Computed values

GGA-PBE predicts that WMo2VSe8 (P-6m2, #187) (+0.5% isotropic strain within the (0001) plane) has a magnetic moment of 0.07 μB/atom. r2SCAN+rVV10 gives Cu2NiBi (Fm-3m, #225) a calculated band gap of 0.00 eV.